| formula | space group | system | functional | remark | result |
|---|---|---|---|---|---|
| BaCaBiF | No. 129 | - | HSEsol | - | theoretical Eg^dir 1.668 eV |
| BeMg₂O₃ | No. 44 | - | GGA-PBEsol | - | atomic volume 10 A^3/atom |
| Hf₂B | No. 160 | - | HISS | - | theoretical E_gap 0.0 eV |
| LaMnSbO6 | P312 | - | MACE-MPA-0 (machine-learned potential) | - | Hill shear modulus 54.90 GPa; VRH Young's modulus 145.0 GPa; elastic stiffness constant C11 238.0 GPa; elastic stiffness constant C12 111.5 GPa; elastic stiffness constant C13 91.83 GPa; elastic stiffness constant C33 169.6 GPa |
| InAl₂PAs₂ | No. 119 | at a pressure of 3 GPa | PET-OMat-S (machine-learned potential) | - | atomic volume 23 A^3/atom |
| Ni₇Cu | No. 225 | in the Pd₇Cu lattice | HSE | - | theoretical E_gap 0.0 eV |
| KRbCrH₅ | No. 47 | - | HISS | not the ground state | atomic volume 17 A^3/atom |
| V₂In | No. 139 | - | GGA-PBEsol | - | atomic volume 16 A^3/atom |
| Ni₅Sn | No. 65 | - | r²SCAN | - | softest optical mode frequency at q = 0 (negative if unstable) 137.1 cm-1 |
| ZnAlPO | No. 29 | - | r²SCAN | - | density ρ 3.727 g/cc; ⟨dNN⟩ 2.000 Å; unit-cell edge length a 6.090 Å; b-axis lattice constant 6.971 Å; unit-cell edge length c 5.849 Å; average distance between each Al atom and its closest neighbour 1.808 Å |
| BaFeCoP₂ | No. 119 | - | r²SCAN | - | bulk modulus 101 GPa |
| Ta3Mn3Ir3AlTl2 | Imm2 | - | HSE | - | formation energy per atom 0.1 eV/atom |